{"formula": "monoclinic O₂Zr", "sg": "P2₁/c", "case": "defect pair of tantalum on the zirconium site and a hydrogen interstitial defect, charge -1, spin 1/2, about C1 symmetry, nucleus: O with 2 Zr at 2.03 to 2.16 Å and 1 Ta at 2.07 Å, 2.07 Å from the atom with the most spin", "xc": "DD-PBE0 on HSE06 geometries", "Fermi contact hyperfine coupling a_iso of ¹⁷O [MHz]": 5.65, "electron–nuclear dipolar coupling constant T for ¹⁷O (A∥ = A_iso + 2T) [MHz]": -2.30, "eQV_zz/h at the ¹⁷O nucleus [MHz]": -1.19, "site spin magnetisation (Voronoi-cell integration) [electrons]": 0.036}
{"formula": "low quartz (O₂Si)", "case": "iridium interstitial defect, charge +2, spin 1/2, about C1 symmetry, nucleus: O with 2 Si at 1.62 to 1.64 Å, 2.78 Å from the atom with the most spin", "xc": "DD-PBE0 on HSE06 geometries", "Fermi contact hyperfine coupling a_iso of ¹⁷O [MHz]": -13.1, "electron–nuclear dipolar coupling constant T for ¹⁷O (A∥ = A_iso + 2T) [MHz]": -4.10, "eQV_zz/h at the ¹⁷O nucleus [MHz]": -5.45, "site spin magnetisation (Voronoi-cell integration) [electrons]": 0.028}
{"formula": "HfO₂", "sg": "Pca2₁", "case": "titanium on the hafnium site, charge -2, spin 1, about C1 symmetry, nucleus: O with 3 Hf at 2.03 to 2.14 Å, 3.55 Å from the atom with the most spin", "xc": "r2SCAN on HSE06 geometries", "remark": "the electron may be partly the host's own; in a test radical the isotropic part was over 25% off the all-electron value", "Fermi contact hyperfine coupling a_iso of ¹⁷O [MHz]": -3.38, "electron–nuclear dipolar coupling constant T for ¹⁷O (A∥ = A_iso + 2T) [MHz]": -0.71}
{"formula": "alpha-Al2O3", "sg": "R-3c", "case": "Cr on Al's site, charge +1, spin 1, about C1 symmetry, nucleus: O with 1 Cr at 1.85 Å and 3 Al at 1.89 to 2.03 Å, 1.85 Å from the atom with the most spin", "xc": "DFT-HSE06", "Fermi contact hyperfine coupling a_iso of ¹⁷O [MHz]": 2.89, "electron–nuclear dipolar coupling constant T for ¹⁷O (A∥ = A_iso + 2T) [MHz]": -3.32, "eQV_zz/h at the ¹⁷O nucleus [MHz]": -2.94, "asymmetry parameter of the electric-field-gradient (EFG) tensor": 0.79, "site spin magnetisation (Voronoi-cell integration) [electrons]": 0.009, "PAW-sphere s spin population of the atom [electrons]": -0.001}
{"formula": "rutile (O₂Ti)", "case": "ruthenium on the titanium site, charge +2, spin 1, about C2 symmetry, nucleus: O with 1 Ru at 1.80 Å and 2 Ti at 2.13 Å, 1.8 Å from the atom with the most spin", "xc": "PBEsol on HSE06 geometries", "Fermi contact hyperfine coupling a_iso of ¹⁷O [MHz]": -0.94, "electron–nuclear dipolar coupling constant T for ¹⁷O (A∥ = A_iso + 2T) [MHz]": -9.55, "eQV_zz/h at the ¹⁷O nucleus [MHz]": -3.15, "site spin magnetisation (Voronoi-cell integration) [electrons]": 0.110}
{"formula": "beta-Ga₂O₃", "sg": "C2/m", "case": "defect pair of iron on the gallium site and indium on the gallium site, charge 0, spin 5/2, on the Ga site with 6 O at a mean 2.00 Å and the Ga site with 6 O at a mean 2.00 Å, about C1 symmetry, nucleus: O with 3 Ga at 1.86 to 2.09 Å and 1 Fe at 2.07 Å, 2.07 Å from the atom with the most spin", "xc": "PBEsol on HSE06 geometries", "Fermi contact hyperfine coupling a_iso of ¹⁷O [MHz]": -9.93, "electron–nuclear dipolar coupling constant T for ¹⁷O (A∥ = A_iso + 2T) [MHz]": -3.06, "eQV_zz/h at the ¹⁷O nucleus [MHz]": -2.67, "site spin magnetisation (Voronoi-cell integration) [electrons]": 0.102}
{"formula": "tetragonal O₃SrTi", "case": "rhodium on the titanium site, charge +1, spin 1, about C1 symmetry, nucleus: O with 1 Ti at 1.92 Å, 1 Rh at 1.99 Å and 2 Sr at 2.71 Å, 1.99 Å from the atom with the most spin", "xc": "r2SCAN on HSE06 geometries", "remark": "some of the distortion may be the host's own; in a test radical the isotropic part was over 25% off the all-electron value", "Fermi contact hyperfine coupling a_iso of ¹⁷O [MHz]": -1.11, "electron–nuclear dipolar coupling constant T for ¹⁷O (A∥ = A_iso + 2T) [MHz]": -2.53}
{"formula": "cubic Y2O3", "sg": "Ia-3", "case": "N on O's site next to a vacancy of Y, charge -3, spin 1/2, on the Y site with 6 O at a mean 2.28 Å, about C1 symmetry, nucleus: O with 4 Y at 2.22 to 2.38 Å, 2.89 Å from the atom with the most spin", "xc": "r2SCAN on HSE06 geometries", "remark": "in a test radical the isotropic part was over 25% off the all-electron value", "Fermi contact hyperfine coupling a_iso of ¹⁷O [MHz]": -7.14, "electron–nuclear dipolar coupling constant T for ¹⁷O (A∥ = A_iso + 2T) [MHz]": -4.02}
{"formula": "MgO", "sg": "Fm-3m", "case": "Al on Mg's site next to Ti on Mg's site, charge 0, spin 3/2, about C2v symmetry, nucleus: O with 1 Al at 1.99 Å and 5 Mg at 2.09 to 2.22 Å, 4.63 Å from the atom with the most spin, mean of 2 alike", "xc": "PBEsol on HSE06 geometries", "remark": "not a gapped ground state in this method", "Fermi contact hyperfine coupling a_iso of ¹⁷O [MHz]": -7.22, "electron–nuclear dipolar coupling constant T for ¹⁷O (A∥ = A_iso + 2T) [MHz]": -0.10, "eQV_zz/h at the ¹⁷O nucleus [MHz]": -1.57, "site spin magnetisation (Voronoi-cell integration) [electrons]": 0.004}
{"formula": "HfO₄Zr", "sg": "Pc", "case": "defect pair of gallium on the hafnium site and gallium on the hafnium site, polar orthorhombic phase, Hf and Zr in alternate (001) planes, charge -1, spin 1/2, about C1 symmetry, nucleus: O with 2 Hf at 2.04 to 2.14 Å and 1 Zr at 2.15 Å, 4.92 Å from the atom with the most spin", "xc": "PBEsol on HSE06 geometries", "remark": "this charge is never the stable one", "Fermi contact hyperfine coupling a_iso of ¹⁷O [MHz]": -3.35, "electron–nuclear dipolar coupling constant T for ¹⁷O (A∥ = A_iso + 2T) [MHz]": -5.97, "eQV_zz/h at the ¹⁷O nucleus [MHz]": 0.85, "site spin magnetisation (Voronoi-cell integration) [electrons]": 0.037}
{"formula": "zircon-type HfO₄Si", "case": "defect pair of phosphorus on the silicon site and phosphorus on the silicon site, charge +1, spin 1/2, about C1 symmetry, nucleus: O with 1 P at 1.68 Å and 2 Hf at 2.13 to 2.15 Å, 1.68 Å from the atom with the most spin", "xc": "PBEsol on HSE06 geometries", "remark": "this charge is never the stable one", "Fermi contact hyperfine coupling a_iso of ¹⁷O [MHz]": -137, "electron–nuclear dipolar coupling constant T for ¹⁷O (A∥ = A_iso + 2T) [MHz]": -24.4, "eQV_zz/h at the ¹⁷O nucleus [MHz]": -3.90, "site spin magnetisation (Voronoi-cell integration) [electrons]": 0.161}
{"formula": "rutile GeO2", "sg": "P42/mnm", "case": "As on Ge's site, charge 0, spin 1/2, about D2h symmetry, nucleus: O with 3 Ge at 1.88 to 1.89 Å, 4.35 Å from the atom with the most spin, mean of 2 alike", "xc": "DFT-HSE06", "remark": "this charge is never the stable one", "Fermi contact hyperfine coupling a_iso of ¹⁷O [MHz]": -18.5, "electron–nuclear dipolar coupling constant T for ¹⁷O (A∥ = A_iso + 2T) [MHz]": -1.73, "eQV_zz/h at the ¹⁷O nucleus [MHz]": 7.97, "asymmetry parameter of the electric-field-gradient (EFG) tensor": 0.05, "site spin magnetisation (Voronoi-cell integration) [electrons]": 0.011, "PAW-sphere s spin population of the atom [electrons]": 0.002}
{"formula": "c-In₂O₃", "case": "osmium on the indium site, charge +3, spin 1, on the In site with 6 O at a mean 2.19 Å, about C2 symmetry, nucleus: O with 1 Os at 1.87 Å and 3 In at 2.34 to 2.43 Å, 1.87 Å from the atom with the most spin, mean of 2 alike", "xc": "DD-PBE0 on HSE06 geometries", "Fermi contact hyperfine coupling a_iso of ¹⁷O [MHz]": -6.53, "electron–nuclear dipolar coupling constant T for ¹⁷O (A∥ = A_iso + 2T) [MHz]": 6.09, "eQV_zz/h at the ¹⁷O nucleus [MHz]": 3.91, "site spin magnetisation (Voronoi-cell integration) [electrons]": 0.141}
{"formula": "A-La₂O₃", "case": "iron on the lanthanum site, charge 0, spin 5/2, about C3v symmetry, nucleus: O with 1 Fe at 1.93 Å and 3 La at 2.37 Å, 1.93 Å from the atom with the most spin", "xc": "DFT-HSE06", "Fermi contact hyperfine coupling a_iso of ¹⁷O [MHz]": -12.1, "electron–nuclear dipolar coupling constant T for ¹⁷O (A∥ = A_iso + 2T) [MHz]": -2.92, "eQV_zz/h at the ¹⁷O nucleus [MHz]": -2.14, "asymmetry parameter of the electric-field-gradient (EFG) tensor": 0.00, "site spin magnetisation (Voronoi-cell integration) [electrons]": 0.187, "PAW-sphere s spin population of the atom [electrons]": 0.008}